{"formula": "CdAlSbTe", "sg": "R3m, rhombohedral", "xc": "r²SCAN", "K0 [GPa]": 47}
{"formula": "InGeO₃", "sg": "P3̄1m, trigonal", "xc": "HSEsol", "computed smallest direct band-gap energy Eg,dir [eV]": 3.48, "D_calc [g cm⁻³]": 5.46, "energy relative to competing phases [meV per atom]": -8}
{"formula": "Ba3MgSb2O9", "sg": "P63/mmc", "xc": "HSE06, with r²SCAN's spin-orbit correction", "computed bandgap of the photodiode absorber [eV]": 4.83}
{"formula": "BaPdSn", "sg": "Pnma", "xc": "r²SCAN", "computed bandgap [eV]": 0.00}
{"formula": "ErRhIn", "sg": "P6̄2m, hexagonal", "case": "(303̄2) facet", "xc": "r²SCAN", "WF [eV]": 3.79}
{"formula": "ZrTa₃N₆", "sg": "P2₁/m, monoclinic", "xc": "r²SCAN, for the best-conducting or the mean polarisation", "remark": "above a zero of ε1 at 0.88 eV that is too damped to count", "energy of the first plasmon for the polarisation of highest conductivity or averaged over polarisations [eV]": 16.14}
{"formula": "NaGeSbO₅", "sg": "C2/c, monoclinic", "xc": "HSE", "computed bandgap [eV]": 4.18}
{"formula": "SrHgSn", "sg": "P63mc", "xc": "r²SCAN+rVV10", "formation energy from the elements [eV per atom]": -0.67}
{"formula": "Bi₂S₃ (bismuth sulphide)", "sg": "Pnma, orthorhombic", "xc": "AMSET without the carriers' screening of phonons (r²SCAN's bands fitted to HSE06's, with spin-orbit coupling)", "polar optical phonon (POP) fraction of intrinsic hole scattering at 600 K [%]": 95, "ratio of the maximum p-type power factor along the best axis to the worst-axis power factor at the same carrier concentration (AMSET, 600 K)": 2.6, "AMSET best-axis power factor S²σ at optimal hole doping at 600 K [μW/(cm K²)]": 9.4, "p-type conductivity at p = 10¹⁹ cm⁻³ and 600 K (AMSET) [S/cm]": 4, "μp from AMSET at 600 K and 10¹⁹ holes/cm³ [cm²/Vs]": 2}
{"formula": "Cu₂Al₂Te₃Se", "sg": "C2, monoclinic", "xc": "HSE", "computed smallest direct band-gap energy Eg,dir [eV]": 2.03, "computed band gap with SOC [eV]": 1.86}
{"formula": "CaTi(BO₃)₂", "sg": "R3̄, rhombohedral", "xc": "HSE", "computed bandgap [eV]": 4.97}
{"formula": "Pd₅Ag₄", "sg": "I4/mmm, tetragonal", "case": "(1 0 0) facet", "xc": "r²SCAN", "specific surface energy [J m⁻²]": 1.47}
{"formula": "Zn₂PN₃", "sg": "Cmc2₁, orthorhombic", "case": "temperature: 300, grain: 20, mass of: P, mass: 65.4", "xc": "Boltzmann equation in r²SCAN, with P's mass set to 65.4", "coherence fraction κC/(κP + κC) at 300 K from r2SCAN BTE calculations with one element's mass modified [%]": 1.00, "r2SCAN BTE 4ph share of heat-carrying phonon scattering at T = 300 K with mass substitution on one element [%]": 4.0, "κ-weighted median phonon MFP at 300 K with mass substitution on one element (Boltzmann transport, r2SCAN meta-GGA) [nm]": 302.8, "lattice thermal conductivity along the a axis at 300 K from the Boltzmann transport equation in r2SCAN with the atomic mass of one element changed [W/m-K]": 29.84, "b-axis lattice thermal conductivity at 300 K (BTE, r2SCAN) with the atomic mass of one element changed [W/m-K]": 28.24, "κL along c at 300 K (r2SCAN BTE, mass of one atomic species changed) [W/m-K]": 34.00}
{"formula": "Ni₃InN", "sg": "Pm3̄m, cubic", "xc": "r²SCAN", "r2SCAN resistivity of a square wire of width 8 nm at 300 K, including any spin-orbit correction [μΩ-cm]": 45.4, "r2SCAN Drude scattering time τ of electrons at 300 K, including any SOC correction [fs]": 20.8, "ρph(77 K) from Ziman's formula (r2SCAN, with any SOC correction) [μΩ-cm]": 3.89, "r²SCAN intraband plasma frequency with spin-orbit coupling correction, if any [eV]": 3.03, "temperature coefficient of the phonon-limited resistivity at 300 K (r2SCAN, with any spin-orbit correction) [% per K]": 0.372, "r2SCAN electrical resistivity anisotropy ratio (max/min, including any SOC correction)": 1.00}
{"formula": "O′3-type Na₃Co₂SbO₆", "xc": "r²SCAN+U", "D_calc [g cm⁻³]": 5.05, "energy relative to competing phases [meV per atom]": -50}
{"formula": "BaAuBi", "sg": "P-6m2", "xc": "r²SCAN+rVV10", "D_calc [g cm⁻³]": 9.23, "energy relative to competing phases [meV per atom]": 27, "energy of cohesion [eV per atom]": 3.75, "Fermi-level density of states [per eV per atom]": 0.09}
{"formula": "ZrGe₂ (zirconium digermanide)", "sg": "Cmcm, orthorhombic", "case": "(0 0 1) facet", "xc": "r²SCAN", "specific surface energy [J m⁻²]": 1.21}
{"formula": "PbTi₃N₂", "sg": "P6₃/mmc, hexagonal", "xc": "r²SCAN", "average volume per atom [Å^3/atom]": 13.2}
{"formula": "CuMg₂InS₄", "sg": "Pmn2₁, orthorhombic", "case": "temperature: 300", "xc": "Boltzmann equation in r²SCAN", "directionally averaged lattice thermal conductivity κL at 300 K from the r2SCAN phonon BTE [W/m-K]": 6.29, "smallest principal value of the lattice thermal conductivity tensor at 300 K from the Boltzmann transport equation with r²SCAN [W/m-K]": 5.40, "lattice thermal conductivity anisotropy ratio κ_max/κ_min at 300 K (BTE, r2SCAN)": 1.28, "mean relative phonon linewidth at 300 K (r2SCAN) [%]": 2.2, "proportion of the phonon thermal conductivity due to interband tunnelling at 300 K in r2SCAN [%]": 2.85}
{"formula": "GaAl₃N₄", "sg": "Pm, monoclinic", "xc": "an independent-particle absorption spectrum (r²SCAN, shifted to HSE06's gap)", "computed energy of the absorption threshold above the fundamental gap [eV]": 0.03, "birefringence at 589 nm": 0.037, "RI at 589 nm": 2.08}
{"formula": "Fe5Co4", "sg": "I4/mmm", "xc": "r²SCAN, from the optical spectrum", "plasma frequency of the conduction electrons [eV]": 6.71}
{"formula": "Sc₂BiSe", "sg": "R3̄m, rhombohedral", "xc": "r²SCAN, from the optical spectrum", "plasma frequency of the conduction electrons [eV]": 3.64}
{"formula": "Tl₂GeS₃", "sg": "P1̄, triclinic", "xc": "strained cells' stresses (r²SCAN+rVV10)", "AMSET input longitudinal modulus [GPa]": 34}
{"formula": "CrMnB₃", "sg": "Cmcm, orthorhombic", "xc": "time-dependent r²SCAN", "energy loss at the strongest EEL peak by time-dependent density functional theory [eV]": 25.2}
{"formula": "LaIrIn₂", "sg": "Cmcm, orthorhombic", "case": "(1 3 0) facet", "xc": "GGA-PBEsol", "WF [eV]": 3.83}
{"formula": "B2 TaMo", "xc": "r²SCAN", "D_calc [g cm⁻³]": 13.83, "energy relative to competing phases [meV per atom]": -8, "energy of cohesion [eV per atom]": 6.99, "Fermi-level density of states [per eV per atom]": 0.57}
{"formula": "ScMn₆Si₆", "sg": "P6/mmm, hexagonal", "case": "j: 0.95, double counting: fixed, bands: r2scan, kelvin: 600", "xc": "r²SCAN+DMFT at 600 K with J = 0.95 eV and a fixed double counting", "relative change in resistivity for a tenfold reduction in the assumed scattering rate [%]": 7, "paramagnetic DMFT electronic thermal conductivity at 600 K [W/m-K]": 9.4}
{"formula": "PbZrO₄", "sg": "P4̄2₁m, tetragonal", "xc": "r²SCAN+rVV10", "formation energy from the elements [eV per atom]": -2.39}
{"formula": "NbRuSi", "sg": "Ima2, orthorhombic", "xc": "r²SCAN", "average volume per atom [Å^3/atom]": 14.6}
{"formula": "CaBe₂N₂", "sg": "I4/mcm, tetragonal", "xc": "rev-vdW-DF2", "D_calc [g cm⁻³]": 2.74, "energy relative to competing phases [meV per atom]": -79}
{"formula": "SmPtGa", "sg": "Pnma, orthorhombic", "xc": "linear response in r²SCAN", "λ": 0.58}
{"formula": "Cu₅Ge", "sg": "P6̄2m, hexagonal", "case": "spin-orbit: if heavy", "xc": "r²SCAN", "r2SCAN resistivity of a square wire of width 8 nm at 300 K, including any spin-orbit correction [μΩ-cm]": 11.4}